Simulation summary

Crystal	Symmetry	Case	Theory	Remark	Result
Pt2Si	I4/mmm	interstitial C	LAK + defect scattering theory	not checked against measurements; a host atom left its site as it relaxed; spin-orbit coupling would change it; another form has nearly the same energy	residual resistivity in the dilute limit (averaged over directions) 9.71 μΩ cm per at.%
splitting of surface-bound SiH3Cl into adsorbed SiH2Cl and one hydrogen adatom on the silicon-terminated (111) face of C54-structure TiSi2 precovered with 8.8 extra silicon atoms per square nanometer	-	slab area 1.36 × 10⁻¹⁴ cm² per cell	harmonic transition-state theory on rev-vdW-DF2	this method missed its lab check on clean surfaces' barriers	log10 of the forward rate constant in s⁻¹ (200 °C) 2.4; log10 of the forward rate constant in s⁻¹ (300 °C) 4.0; log10 of the forward rate constant in s⁻¹ (400 °C) 5.1; log10 of the backward rate constant in s⁻¹ (300 °C, per site at unit coverages) 0.3; log10 of the reaction probability per collision from the gas (300 °C) -8.4
CH2* → CH* + H* step on ruthenium/silicon-terminated CsCl-type RuSi(110)	-	-	RPBE//rev-vdW-DF2	not checked against measurements	reaction energy (each species adsorbed separately) 0.11 eV
EuGe2-type CaSi2	P-3m1	r2SCAN-optimized geometry	DFT-PBEsol	-	mean Fermi velocity 6.98 ×10⁵ m/s
non-crystalline SiO2 having 1.4 free OH groups per nm² of surface	-	one impact of a neutral 25 eV Ar atom, perpendicular impact on a slab at 0 K, lateral offsets of 0.34 Å from O lying 0.6 Å below the uppermost host atom and 1.46 Å from Si lying 1.2 Å below it, depth negative above that atom	r²SCAN molecular dynamics	the total energy wasn't well conserved; one trajectory, not a mean; a learned potential made the glass	gain in potential energy (at 49.4 fs) 14.30 eV; gain in potential energy (at 67.4 fs) 13.90 eV; gain in potential energy (at 100.4 fs) 12.75 eV; gain in potential energy (at 148.4 fs) 9.14 eV; gain in potential energy (at 262.4 fs) 9.02 eV; gain in potential energy (at 329.9 fs) 7.58 eV
SiI4* → SiI3* + I* on the Si-terminated CoSi2(111) surface	-	-	harmonic transition-state theory on RPBE//rev-vdW-DF2	-	log10 of the backward rate constant in s⁻¹ (300 °C, per site at unit coverages) -0.1; log10 of the reaction probability per collision from the gas (300 °C) -10.6
clean silicon(001)-2×1 with its top two layers of germanium	-	reaction Si2H6(g) → SiH3* + SiH3* (dissociative adsorption; the two halves go to neighbouring atoms of two dimers in one row) at whichever two nearby dimer atoms give the lowest path (bare Ge and bare Ge), slab model with a 2.36 nm² lateral cell	transition-state theory on HSE06-D3(BJ)//r²SCAN+rVV10	r2SCAN+rVV10 missed its lab check on barriers	log10 of the rate of crossing the barrier in s⁻¹ (from the gas at 1 Torr, per free site, 400 °C) -0.7; log10 of the rate of crossing the barrier in s⁻¹ (from the gas at 1 Torr, per free site, 600 °C) -0.1; log10 of the rate of crossing the barrier in s⁻¹ (from the gas at 1 Torr, per free site, 800 °C) 0.2; log10 of the rate of crossing the barrier in s⁻¹ (from the gas at 1 Torr, per free site, 1000 °C) 0.5; log10 of the rate constant of crossing the barrier in s⁻¹ (from the adsorbed state, 400 °C) 4.7; log10 of the rate constant of crossing the barrier in s⁻¹ (from the adsorbed state, 600 °C) 6.3
AlTiN2	I4_1/amd	vacancy-assisted Au migration, ordered alloy, substitutional on the N site, paired with a N vacancy	PBEsol on r²SCAN geometries	not checked against measurements; activation energies built on it missed their lab check	migration barrier (within the (001) plane) 3.48 eV; upper bound on the migration barrier (in all three dimensions) 3.99 eV; top of the highest hop in which the guest moves (above the lowest guest-vacancy pair) 1.88 eV